Simulation summary

HSE06 on r2SCAN geometries run on Zn2SnO4 (P4122) doped to 1.5×10²¹ cm⁻³ with Ta on the Zn sublattice (6.25% of sites), periodic array of neutral dopants, site beside 6 O, at the undoped r2SCAN lattice, site symmetry 1, no spin-orbit coupling (remark: not checked against measurements) finished: first moment of the majority-spin Ta d-derived conduction-band level, measured from the VBM = 6.47 eV, bottom of the majority-spin tantalum d band within the conduction band above the valence-band edge = 6.34 eV, upper band edge of the majority-channel Ta d states in the conduction band relative to the VBM = 6.66 eV, percent occupancy of the majority-spin Ta d resonant level in the conduction band = 0.0 %, share on Ta of the majority-spin Ta d level in the conduction band = 42 %